* rock-salt PbTe (100), PbTe termination above PbTe, from the bulk band edges: HSE ionisation energy 4.89 eV; vs experiment: PbTe (Fm-3m): ionisation energy = 5 eV (sum of gap and electron affinity)
* Cu1 Ga1 S1 Te1 (101) [I2₁2₁2₁, no. 24], Te termination above Ga, from the bulk band edges: HSE ionisation energy 5.29 eV